Calculated properties

r2SCAN+rVV10 predicts that a hexagonal wurtzite Al0.67Sc0.33N(0001) slab between the Ti-terminated (111) surfaces of two TiN electrodes shorted together (8 cation planes thick, ordered alloy with zigzag chains of the rarer cation, rock-salt TiN strained to fit the film, abrupt single-domain model, with 1/3 N removed and 1/3 O added for each outermost cation at its top interface, polarized away from the top interface, at the interface that the polarization points away from) (remark: not checked against measurements; the electrode is strained by up to 5.6%) has an areal density of contacts between nitrogen in the film and titanium in the electrode of 21.7 per nm², a shortest distance from a film nitrogen atom to an electrode titanium atom of 2.30 angstrom, an interatomic distance averaged over N(film)···Ti(electrode) contacts of 2.36 angstrom, an areal density of contacts between oxygen in the film and titanium in the electrode of 3.6 per nm², a shortest distance from a film oxygen atom to an electrode titanium atom of 2.40 angstrom and an interatomic distance averaged over O(film)···Ti(electrode) contacts of 2.40 angstrom.